First-principles data

- cubic MgO (magnesium oxide) (space group Fm-3m, No. 225), Pd incorporated on the Mg sublattice, charge 0, spin 1, about Oh symmetry, nucleus: Mg with 6 O at 2.04 to 2.11 Å, 4.24 Å from the atom with the most spin, mean of 6 alike: hybrid DFT (HSE06) (remark: the isotropic part lacks core polarization) principal ²⁵Mg hyperfine value (smallest in size) -1.51 MHz, principal ²⁵Mg hyperfine value (middle in size) -1.51 MHz, principal ²⁵Mg hyperfine value (largest in size) -2.23 MHz